Simulation summary

* clean Ir(111) surface, Cl atom (bonded to W) of intact adsorbed WCl5, coverage = 0.98/nm2: r2SCAN+rVV10 d_Cl-W 2.32 Å, vertical position with respect to the top non-H surface atom prior to adsorption 4.5 Å